First-principles data

At the r²SCAN+rVV10 level, the reaction O-SiHCl2* + OH → O-SiCl2* + H2O (hydrogen abstraction by a radical; following O-H* + SiHCl3 → O-SiHCl2* + HCl; the grafted Si is bonded to one O of the surface) on (101) surface of α-cristobalite SiO2 with 4.9 Q³ silanols per nm² (lateral cell size 1.63 nm²) shows a highest occupied level of the slab relative to the vacuum level before the reaction of -8.08 eV, a slab LUMO energy relative to vacuum before the reaction step of -1.37 eV, a slab HOMO energy vs. vacuum after reaction (any gas-phase product removed) of -6.35 eV and a vacuum-referenced LUMO level of the slab after the step and desorption of any gaseous product of -3.76 eV.